Compound, Space group, Case, Functional, Workfunction [eV]
Al8Cu3Ag2(110) surface, Cmmm, film thickness 13.7 Å, HSE06, 4.3
LaMg8Sb6(11-20) surface, R-3, film thickness 8.1 Å, WC, 3.8